DFT results

formula & symmetry & method & result \\
\hline
Li$_3$Fe$_4$SnO$_8$ & No. 2 & r2SCAN & largest spin moment on one atom 3.900 μB \\
NaCuHgTe2 & P-4m2 & PBEsol & volume 27.8 Å³/atom \\